Computed values

TaSiAs(001) slab [P4/nmm, tetragonal] | DFT (r2SCAN) | vacuum work function: 5.21 eV
ThTaB4 [Cmmm], (130) surface | r2SCAN+rVV10 | vacuum work function: 4.09 eV
Sc₄Te₃S₂(101) slab [C2/m, monoclinic] | DFT (r2SCAN) | vacuum work function: 3.62 eV
Cu₄Ga(121) slab [I4/m, tetragonal] | DFT (r2SCAN) | vacuum work function: 4.85 eV
C15 LaMg₂(311) slab | DFT (r2SCAN) | vacuum work function: 3.26 eV
Y3Ni2Al9 [Immm], (031) surface, no spin | DFT (r2SCAN) | vacuum work function: 3.77 eV
Ta₄VGe₃(112) slab [I4/mcm, tetragonal] | DFT (r2SCAN) | vacuum work function: 4.10 eV
CoNi7Si8 [P-1], (20-1) surface, no spin | DFT (r2SCAN) | vacuum work function: 5.01 eV
YPtZn(210) slab [Pnma, orthorhombic] | DFT (r2SCAN) | vacuum work function: 3.64 eV
CaPd4Sn2 [P42/mnm], (210) surface | DFT (r2SCAN) | vacuum work function: 3.63 eV
Co₂Ni₅(010) slab [C2/c, monoclinic] | r2SCAN+rVV10 | vacuum work function: 4.84 eV
Li4Pd3Ga [Immm], (001) surface | DFT (r2SCAN) | vacuum work function: 2.54 eV
Mn₄C(310) slab [Pm3̄m, cubic] | DFT (r2SCAN) | vacuum work function: 4.10 eV
WNi₂(110) slab [Immm, orthorhombic], spin-paired calculation | DFT (r2SCAN) | vacuum work function: 5.08 eV
In₃Te₂Se₂(101) slab [C2/m, monoclinic] | r2SCAN+rVV10 | vacuum work function: 4.45 eV
ZrMoAl₆(111) slab [P4/mmm, tetragonal] | r2SCAN+rVV10 | vacuum work function: 4.20 eV
TaRu3 [Pm-3m], (221) surface | DFT (r2SCAN) | vacuum work function: 4.43 eV
Li₄SrCu₂(061) slab [Cmmm, orthorhombic] | DFT (r2SCAN) | vacuum work function: 2.87 eV
MnFeAl4 [P4/mmm], (110) surface | DFT (r2SCAN) | vacuum work function: 4.35 eV
WRu₅(101̄3) slab [P6̄2m, hexagonal] | DFT (r2SCAN) | vacuum work function: 4.39 eV
ZrNiAu [Pnma], (001) surface, no spin | DFT (r2SCAN) | vacuum work function: 4.66 eV
CaIrIn₂(001) slab [Cmcm, orthorhombic] | DFT (r2SCAN) | vacuum work function: 3.86 eV
CaF2-type nickel disilicide(111) slab, spin-paired calculation | DFT (r2SCAN) | vacuum work function: 4.66 eV; vs observed: NiSi2 (Fm-3m): work function = 5.03 eV
In₂Te(101̄0) slab [P3̄m1, trigonal] | DFT (r2SCAN) | vacuum work function: 3.81 eV
Ti₃Sn(041) slab [Cmcm, orthorhombic] | DFT (r2SCAN) | vacuum work function: 4.10 eV
LaAgSi₂(021) slab [Cmcm, orthorhombic] | DFT (r2SCAN) | vacuum work function: 2.62 eV
AuRhTe₄(100) slab [P2/m, monoclinic] | r2SCAN+rVV10 | vacuum work function: 5.20 eV
Ta3AlC [Cmcm], (130) surface | DFT (r2SCAN) | vacuum work function: 4.55 eV
Mo₁₅S₁₉(101̄0) slab [P6₃/m, hexagonal] | DFT (r2SCAN) | vacuum work function: 5.52 eV
ZrGa₃(111) slab [Pm3̄m, cubic] | DFT (r2SCAN) | vacuum work function: 4.25 eV
ThCu₂Ge₂(401̄) slab [C2/m, monoclinic] | DFT (r2SCAN) | vacuum work function: 3.79 eV
KCu4Se2 [R-3m], (11-20) surface | DFT (r2SCAN) | vacuum work function: 3.17 eV